DFT results

Formula  Symmetry  Case  Theory  Electronic band gap used (HSE06 hybrid functional, spin-orbit effects included) [eV]
Li2Cu7NbV2Te12  Cmm2  temperature: 600, bands: hse06, carriers: holes, doping: 19  r2SCAN's bands fitted to HSE06's (with spin-orbit coupling)  0.89